Lu2PdAg (P4/mmm) was studied in vdW-DF2, where its atomic volume equals 23.1 Å^3/atom.
Within r2SCAN, HgHf2Ti (P4/mmm, no. 123) is found to have an atomic volume of 20.3 Å^3/atom.